B on Ga's site next to F on N's site in wurtzite GaN in P63mc (charge 0, C3v symmetry) was studied in r²SCAN, where its fluorine–boron bond distance in the defect center equals 1.440 angstrom and its total magnetic moment (spin contribution) equals 0 Bohr magnetons.

An F atom (bonded to B, and to Mo of the surface; one of 3 alike) of intact adsorbed BF3 on bare Mo(110) slab (coverage 0.89 per nm²) was studied in r2SCAN+rVV10, where its fluorine–boron bond length equals 1.41 angstrom, its d(F–Mo_surf) equals 2.33 angstrom and its z − z(top heavy atom of the adsorbate-free surface) equals 2.4 angstrom.

Within r2SCAN+rVV10, an F atom (in BF2; bonded to B; one of 2 alike) of reacted BF3 (split into BF2 (on Si) and F (on Si)) on bare Si(100), with buckled dimers (p(2×2)) (coverage 0.85 per nm²) (remark: other products may be lower) is found to have a fluorine–boron bond length of 1.32 angstrom and a z − z(top heavy atom of the adsorbate-free surface) of 2.6 angstrom.